Simulation summary

Sn5PbS4Se2 in Amm2
functional: PBEsol
remark: doubtful: the cell and its end members may not have kept one structure
energy of mixing from Pb3S2Se and Sn3S2Se in the I4/mmm structure: 0.416 meV/atom

InScSb₂Te₆, neutral V_Te defect (site 6 of 6) in a sheet, 20-atom cell, μi = μi(pure element)
functional: PBEsol
formation energy: 1.2 eV

BiSb3Se6 in Cm, sheet, 1 layer
functional: HSE06@PBE
calculated band gap: 1.1 eV

rhombohedral MgCaGe₂Si₂ in R3m, no. 160, Bi_Ge defect (site 2 of 2), on 1 of 8 sublattice sites
functional: PBEsol
lattice constant a: 3.861 Å
lattice constant c: 30.26 Å
mean distance from the doped site to its 3 nearest neighbours: 2.727 Å
change in volume per atom: 3.570 %

tetragonal In₃P₂As in I-4m2, no. 119
functional: PET-OMAD-S (machine-learned potential)
volume: 26 Å³/atom

CaF2-type NiSi₂, Ge_Si defect, on 1 of 16 sublattice sites
functional: rSCAN
remark: doubtful: it includes the strain energy of another functional's geometry
substitution energy: 0.5 eV

Ge3SSeTe in Cm, (010) surface, 4.0 Å film
functional: PBEsol
electron affinity: 4.2 eV

LuOs3B2 in P6/mmm, Al substituting for B, 1 in 12
functional: r2SCAN
lattice constant a: 5.491 Å
lattice constant c: 3.098 Å
mean distance from the doped site to its 6 nearest neighbours: 2.443 Å
change in volume per atom: 2.428 %